Calculated properties

With harmonic transition-state theory on rev-vdW-DF2, we obtain for the reaction SiH3Cl* → SiH3* + Cl* on Si-terminated C54-TiSi2(111) precovered with 4.4 CH3CH(CH3)O per nm² (1.36 nm² cell) (remark: this method missed its lab check on clean surfaces' barriers; the layer has a lower arrangement that the search missed; the saddle has no imaginary mode on a rigid slab; the surface itself rearranges; counts from the reactant's rearranged layer; the top may be too high, as its layer is in a higher form than the reactant's; the search may have missed a lower arrangement of the layer; further bonds break past the saddle) a base-10 logarithm of the reaction probability per incident gas molecule at 300 °C, if not blocked by the layer of -10.2.

Calculations on the elementary step CH₃OH* → CH₂OH* + H* on F-covered Ru(0001) with 11.8 preadsorbed F atoms per nm² (lateral cell area: 1.02 nm²) with harmonic transition-state theory on RPBE//rev-vdW-DF2 (remark: the barrier may be too high, as the path starts above the reactants' lowest state; any barrier to entering the layer is left out) yield a base-10 logarithm of the reaction probability per incident gas molecule at 300 °C, if not blocked by the layer of -14.2.

Calculations on the elementary step CH₃CH(CH₃)OH* → CH₃CH(CH₃)O* + H* on I-covered Mo(110) with 5.3 preadsorbed I atoms per nm² (lateral cell area: 1.12 nm²) with harmonic transition-state theory on rev-vdW-DF2 (remark: this method missed its lab check on clean surfaces' barriers; any barrier to entering the layer is left out; may be too fast, as any rise to the separated fragments isn't counted) yield a base-10 logarithm of the reaction probability per incident gas molecule at 300 °C, if not blocked by the layer of -1.3.

With harmonic transition-state theory on r2SCAN+rVV10//rev-vdW-DF2, we obtain for the reaction Rh(acac)(cod)* → Rh(cyclo[CH2CH2CHCHCH2CHCHCH])(acac)* + H* on Rh(211) precovered with 7.3 CO per nm² (1.78 nm² cell, acac: acetylacetonate, cod: 1,5-cyclooctadiene) (remark: the same calculation in rev-vdW-DF2 missed its lab check on clean surfaces' barriers; any barrier to entering the layer is left out; the slab's lower magnetic state isn't used; may be too fast, as any rise to the separated fragments isn't counted) a base-10 logarithm of the reaction probability per incident gas molecule at 300 °C, if not blocked by the layer of 0.0.

Calculations on the reaction HCl* → Cl* + H* on Si-terminated MnP-type RhSi(011) (axes b < a < c) precovered with 8.8 Cl per nm² (1.58 nm² cell) with harmonic transition-state theory on r2SCAN+rVV10//rev-vdW-DF2 (remark: the same calculation in rev-vdW-DF2 missed its lab check on clean surfaces' barriers; the saddle has no imaginary mode on a rigid slab; any barrier to entering the layer is left out) yield a base-10 logarithm of the reaction probability per incident gas molecule at 300 °C, if not blocked by the layer of -5.0.

Calculations on the reaction AlH3(N(CH3)3)* → AlH2(N(CH3)3)* + H* on Al-terminated γ-TiAl(110) precovered with 3.7 N(CH3)2 per nm² (lateral cell area: 1.37 nm²) with harmonic transition-state theory on optB88-vdW//rev-vdW-DF2 (remark: the same calculation in rev-vdW-DF2 missed its lab check on clean surfaces' barriers; the layer rearranges into a higher form than its reference, and a lower one may exist; may be too fast, as any rise to the separated fragments isn't counted) yield a base-10 logarithm of the reaction probability per incident gas molecule at 300 °C, if not blocked by the layer of 0.0.

With harmonic transition-state theory on RPBE//rev-vdW-DF2, we obtain for the reaction SiCl4* → SiCl3* + Cl* on Si-terminated TaSi2(10-12) precovered with 6.5 CH3 per nm² (1.53 nm² cell) (remark: the surface itself rearranges; the barrier may be too low, as DFT didn't follow the whole path; may be too fast, as any rise to the separated fragments isn't counted) a base-10 logarithm of the reaction probability per incident gas molecule at 300 °C, if not blocked by the layer of -15.9.

With harmonic transition-state theory on rev-vdW-DF2, we obtain for the reaction Ir(MeCp)(chd)* → Ir(cyclo[C(CH2)CHCHCHCH])(chd)* + H* on Ir(211) precovered with 1.6 (MeCp) per nm² (1.82 nm² cell, chd: 1,3-cyclohexadiene) (remark: this method missed its lab check on clean surfaces' barriers; may be too fast, as any rise to the separated fragments isn't counted) a base-10 logarithm of the reaction probability per incident gas molecule at 300 °C, if not blocked by the layer of 0.0.

With harmonic transition-state theory on r2SCAN+rVV10//rev-vdW-DF2, we obtain for the reaction Co(CH₂CHCH₂)(CO)₃* → Co(CH₂CHCH)(CO)₃* + H* on Si-terminated CoSi₂(111) precovered with 2.7 N(CH₃)₂ per nm² (lateral cell area: 1.49 nm²) (remark: the same calculation in rev-vdW-DF2 missed its lab check on clean surfaces' barriers; any barrier to entering the layer is left out; may be too fast, as any rise to the separated fragments isn't counted) a base-10 logarithm of the reaction probability per incident gas molecule at 300 °C, if not blocked by the layer of -0.1.

Calculations on cleavage of SiHCl₃* into SiHCl₂* + Cl* on a tetragonal MoSi₂(112) slab terminated by Si and pre-covered by 4.0 PF₃ per nm² (lateral cell area: 1.24 nm²) with harmonic transition-state theory on optB88-vdW//rev-vdW-DF2 (remark: the same calculation in rev-vdW-DF2 missed its lab check on clean surfaces' barriers; the layer has a lower arrangement that the search missed; the search may have missed a lower arrangement of the layer; any barrier to entering the layer is left out; only an estimate, as no saddle converged) yield a base-10 logarithm of the reaction probability per incident gas molecule at 300 °C, if not blocked by the layer of -5.1.

With harmonic transition-state theory on r2SCAN+rVV10//rev-vdW-DF2, we obtain for the decomposition of SiH₃N(CH₃)₂* to N(CH₃)₂* + SiH₃* on PF₃-covered Ni/Si-terminated NiSi(111) at 2.6 PF₃/nm² (lateral cell area: 1.16 nm²) (remark: the same calculation in rev-vdW-DF2 missed its lab check on clean surfaces' barriers; the saddle has no imaginary mode on a rigid slab; the layer rearranges into a higher form than its reference, and a lower one may exist; may be too fast, as any rise to the separated fragments isn't counted) a base-10 logarithm of the reaction probability per incident gas molecule at 300 °C, if not blocked by the layer of 0.0.

With harmonic transition-state theory on rev-vdW-DF2, we obtain for the dissociation of Al(CH₃)₂Cl* into Al(CH₃)Cl* and CH₃* on the Al/Rh-terminated RhAl(110) surface precovered with 15.8 Rh atoms per nm² (lateral cell area: 1.01 nm²) (remark: this method missed its lab check on clean surfaces' barriers; no saddle, as the path falls straight to the products; may be too fast, as any rise to the separated fragments isn't counted) a common logarithm of the reaction probability per molecule striking the surface from the gas at 300 °C of 0.0.

With harmonic transition-state theory on rev-vdW-DF2, we obtain for the dissociation of adsorbed Si₃H₈ into adsorbed SiH₃SiHSiH₃ and H on the I-covered, Si-terminated Mo₃Si(110) surface (5.9 I nm⁻²) (lateral cell area: 1.35 nm²) (remark: this method missed its lab check on clean surfaces' barriers; the layer rearranges into a higher form than its reference, and a lower one may exist) a base-10 logarithm of the reaction probability per incident gas molecule at 300 °C, if not blocked by the layer of -12.0.

With harmonic transition-state theory on RPBE//rev-vdW-DF2, we obtain for the reaction ScCp2Cl* → Sc(cyclo[CCHCHCHCH])CpCl* + H* on Al/Sc-terminated Al3Sc(111) precovered with 5.4 C2H5 per nm² (lateral cell area: 2.03 nm²) (remark: the barrier may be too high, as the path starts above the reactants' lowest state; may be too fast, as any rise to the separated fragments isn't counted) a base-10 logarithm of the reaction probability per incident gas molecule at 300 °C, if not blocked by the layer of -38.2.

With harmonic transition-state theory on r2SCAN+rVV10//rev-vdW-DF2, we obtain for the reaction Cu(hfac)(cod)* → Cu(cod)* + hfac* on Al-terminated θ-CuAl2(001) precovered with 3.8 CH3 per nm² (1.83 nm² cell, cod: 1,5-cyclooctadiene, hfac: hexafluoroacetylacetonate) (remark: the same calculation in rev-vdW-DF2 missed its lab check on clean surfaces' barriers; the surface itself rearranges; the search may have missed a lower arrangement of the layer; may be too fast, as any rise to the separated fragments isn't counted) a base-10 logarithm of the reaction probability per incident gas molecule at 300 °C, if not blocked by the layer of 0.0.

Calculations on the surface reaction SiBr₂(a) → SiBr(a) + Br(a) on the Si termination of NbSi₂(101̄2) in the presence of 15.6 preadsorbed Si atoms per nm² (lateral cell area: 1.53 nm²) with harmonic transition-state theory on r2SCAN+rVV10//rev-vdW-DF2 (remark: the same calculation in rev-vdW-DF2 missed its lab check on clean surfaces' barriers; the layer has a lower arrangement that the search missed; the surface itself rearranges; the layer is metastable) yield a common logarithm of the reaction probability per molecule striking the surface from the gas at 300 °C of 0.0.

With harmonic transition-state theory on RPBE//rev-vdW-DF2, we obtain for the reaction Ru(C6H6)(chd)* → Ru(cyclo[CH2CHCHCHCHCH])(C6H6)* + H* on Al-terminated RuAl(100) precovered with 14.9 Al per nm² (1.61 nm² cell, chd: 1,3-cyclohexadiene) (remark: the barrier may be too high, as the path starts above the reactants' lowest state; the layer is metastable; the barrier may be too low, as DFT didn't follow the whole path; may be too fast, as any rise to the separated fragments isn't counted) a common logarithm of the reaction probability per molecule striking the surface from the gas at 300 °C of -14.9.

With harmonic transition-state theory on rev-vdW-DF2, we obtain for the reaction Ni(CH2CHCH2)(Cp)* → Ni(Cp)* + CH2CHCH2* on Ni-terminated δ-Ni2Si(100) (axes b < a < c) precovered with 1.9 CH2CHCH2 per nm² (lateral cell area: 1.05 nm²) (remark: this method missed its lab check on clean surfaces' barriers; the layer rearranges into a higher form than its reference, and a lower one may exist; no saddle was found on the path; may be too fast, as any rise to the separated fragments isn't counted) a base-10 logarithm of the reaction probability per incident gas molecule at 300 °C, if not blocked by the layer of 0.0.

With harmonic transition-state theory on RPBE//rev-vdW-DF2, we obtain for the Al(C₂H₅)₃* → Al(C₂H₅)₂* + C₂H₅* step on a mixed Al/Ni-terminated NiAl(110) slab carrying 2.4 co-adsorbed acac per nm² (1.64 nm² cell, acac: acetylacetonate) (remark: may be too fast, as any rise to the separated fragments isn't counted) a base-10 logarithm of the reaction probability per incident gas molecule at 300 °C, if not blocked by the layer of -32.0.

With harmonic transition-state theory on RPBE//rev-vdW-DF2, we obtain for SiH₃N(CH₃)₂* dissociation into SiH₂N(CH₃)₂* and H* on the Si-terminated (112) surface of tetragonal WSi₂ with 8.0 preadsorbed Cl atoms per nm² (lateral cell area: 1.24 nm²) (remark: the layer has a lower arrangement that the search missed; the surface itself rearranges; may include a further rebuilding of the surface; may be too fast, as any rise to the separated fragments isn't counted) a base-10 logarithm of the reaction probability per incident gas molecule at 300 °C, if not blocked by the layer of -27.6.